Computed values

[PBEsol] ZrPdTe4 [C2/m, No. 12] (remark: doubtful: the cell and its end members may not have kept one structure): enthalpy of mixing ΔH_mix from the P-3m1 end members PdTe2 and ZrTe2 = 129.5 meV/atom